Calculated properties

Crystal, Space group, System, Functional, Result, experiment
alpha-LiBi, -, -, r2SCAN+D4, density ρ 7.61 g/cm^3; signed distance to the hull of all other phases (positive above) 15 meV/atom; density of states at the Fermi energy 0.31 per eV per atom, "density = 7.43 g/cm³ (tetragonal, X-ray)"
CdUO4, Cmmm, -, PBE, density ρ 7.78 g/cm^3; signed distance to the hull of all other phases (positive above) -36 meV/atom; cohesive energy 5.69 eV atom⁻¹, -
LaYOSe₂, #11, -, r2SCAN+rVV10, density ρ 5.44 g/cm^3; signed distance to the hull of all other phases (positive above) 26 meV/atom; cohesive energy 6.25 eV atom⁻¹, -
NbSiSe₄I₄, #2, -, r2SCAN+rVV10, density ρ 4.53 g/cm^3; signed distance to the hull of all other phases (positive above) 63 meV/atom; cohesive energy 3.29 eV atom⁻¹, -
BaYCo2O5, Pmma, -, r2SCAN, density ρ 6.25 g/cm^3; signed distance to the hull of all other phases (positive above) 19 meV/atom; cohesive energy 5.67 eV atom⁻¹, -
Sr2EuSbO6, Fm-3m, -, r2SCAN, density ρ 6.12 g/cm^3; signed distance to the hull of all other phases (positive above) 68 meV/atom; cohesive energy 5.20 eV atom⁻¹, Sr2EuSbO6 (tetragonal): density = 6.3 g/cm³
manganese monoxide (MnO), #108, -, r2SCAN+U, density ρ 3.95 g/cm^3, MnO (Fm-3m): density = 5.37 g/cm³ (296 K)
LuAgF₄, #125, -, r2SCAN, density ρ 7.15 g/cm^3; signed distance to the hull of all other phases (positive above) 32 meV/atom; cohesive energy 5.08 eV atom⁻¹, -
SrIr₃Cu₂, #191, -, r2SCAN, density ρ 13.07 g/cm^3; cohesive energy 5.28 eV atom⁻¹; density of states at the Fermi energy 0.67 per eV per atom, -
TaNbTe, #129, -, r2SCAN+rVV10, density ρ 10.34 g/cm^3; signed distance to the hull of all other phases (positive above) 5 meV/atom; cohesive energy 6.21 eV atom⁻¹; density of states at the Fermi energy 0.75 per eV per atom, -
ZnCN2, I-42d, -, r2SCAN, density ρ 3.34 g/cm^3; signed distance to the hull of all other phases (positive above) -132 meV/atom; cohesive energy 4.80 eV atom⁻¹, -
Si(NH₃)H₃I, #31, -, PBE+D3, density ρ 2.39 g/cm^3, -
NiPd₃Zn, #129, -, r2SCAN, density ρ 10.75 g/cm^3; signed distance to the hull of all other phases (positive above) 35 meV/atom; cohesive energy 3.94 eV atom⁻¹; density of states at the Fermi energy 0.59 per eV per atom, -
BaThAt6, P1, no spin, r2SCAN, density ρ 6.08 g/cm^3, -
Mn2Fe3F15, C2, -, r2SCAN+U, density ρ 3.68 g/cm^3; signed distance to the hull of all other phases (positive above) 4 meV/atom, -
MgAuGa, P-62m, -, r2SCAN, density ρ 9.11 g/cm^3; signed distance to the hull of all other phases (positive above) -34 meV/atom; cohesive energy 3.10 eV atom⁻¹; density of states at the Fermi energy 0.27 per eV per atom, -
VReO₆, #1, -, r2SCAN+rVV10, density ρ 5.47 g/cm^3; cohesive energy 5.76 eV atom⁻¹, -
CsAgSiAs₂, #66, -, r2SCAN, density ρ 4.69 g/cm^3; signed distance to the hull of all other phases (positive above) -25 meV/atom; cohesive energy 3.16 eV atom⁻¹, -
Sr(OH)₂·H₂O, #8, -, r2SCAN+rVV10, density ρ 2.84 g/cm^3; cohesive energy 4.13 eV atom⁻¹, -
Hf₃Au₂, #129, -, r2SCAN, density ρ 15.46 g/cm^3; signed distance to the hull of all other phases (positive above) 27 meV/atom; cohesive energy 5.67 eV atom⁻¹; density of states at the Fermi energy 0.41 per eV per atom, -
Pb2OICl, Cmme, -, r2SCAN+rVV10, density ρ 7.32 g/cm^3; signed distance to the hull of all other phases (positive above) 4 meV/atom; cohesive energy 3.57 eV atom⁻¹, -
CsBi, #88, -, PBE, density ρ 5.41 g/cm^3; signed distance to the hull of all other phases (positive above) 2 meV/atom; cohesive energy 2.02 eV atom⁻¹, -
BaCo₂Se₂, #139, -, r2SCAN, density ρ 6.66 g/cm^3; cohesive energy 4.11 eV atom⁻¹; density of states at the Fermi energy 0.397 per eV per atom, -
cubic rubidium selenide, -, -, r2SCAN+rVV10, density ρ 3.27 g/cm^3; signed distance to the hull of all other phases (positive above) -161 meV/atom; cohesive energy 2.72 eV atom⁻¹, "density = 3.22 g/cm³, cohesive energy = 2.78 eV per atom (heats of formation)"